{"formula": "H-covered Si(111) with one adatom bound to each topmost Si", "case": "etch step (*Si)3Si• + PF5(g) → (*Si)3SiF + PF4(g) (the dangling bond taking F from PF5), A_cell = 1.15 nm²", "xc": "r2SCAN+rVV10", "remark": "its k-points omit Γ, so the gap may be too wide", "slab LUMO energy vs. vacuum after reaction, with any gas-phase product removed [eV]": -3.83}
{"formula": "OH/H-terminated Si0.5Ge0.5(100) (OH on Si and H on Ge in each dimer, alternating sides of the row)", "case": "etch step (*Ge)(*GeH)(*Si)Si(OH) + H2O(g) + H2O(g) → (*Ge)(*Si)Si(OH)2 + *GeH2 + H2O(g) (H2O breaking the Si-Ge dimer bond, with a second H2O as the proton's relay), reactant geometry at Si: r(Si–O) = 1.66, r(Si–Si) = 2.36, r(Si–Ge) = 2.40 and 2.46 Å, scissile bond 2.46 Å, A_cell = 1.22 nm²", "xc": "r2SCAN+rVV10", "remark": "its k-points omit Γ, so the gap may be too wide; one random arrangement of the alloy", "slab LUMO energy vs. vacuum after reaction, with any gas-phase product removed [eV]": -3.23}
{"formula": "(101) surface of α-cristobalite SiO2 with a single-silanol density of 4.9 nm⁻²", "case": "etch step (*CH2)SiF2(CH3) + HCl(g) → *CH3 + SiClF2(CH3)(g) (HCl breaking the last Si-C back bond), A_cell = 1.63 nm²", "xc": "HSE06-D3(BJ)//r2SCAN+rVV10", "slab LUMO energy vs. vacuum after reaction, with any gas-phase product removed [eV]": -1.27}
{"formula": "(0001) surface of β-Si3N4 terminated by NH2 (6.0 nm⁻²) and NH (6.0 nm⁻²)", "case": "etch step (*N)2(*NH)Si(SH) + HF(g) + H2O(g) → (*N)2(*NH)SiF + H2O(g) + H2S(g) (HF replacing SH, with H2O as the proton's relay), A_cell = 1.50 nm²", "xc": "HSE06-D3(BJ)//r2SCAN+rVV10", "slab LUMO energy vs. vacuum after reaction, with any gas-phase product removed [eV]": -0.74}